Simulation summary

Q: What does r2SCAN+rVV10 shifted to the HSE06 gap give for triclinic C16H14S2 (P-1)?
A: The onset of direct absorption at 1 per μm is 4.25 eV, the theoretical onset above band gap is 0.03 eV, the onset of direct absorption at 10 per μm is 5.85 eV, the direct absorption at 589 nm is 0.00 per μm and the efficiency of an ideal solar cell 0.5 μm thick by direct absorption is 0.0 %.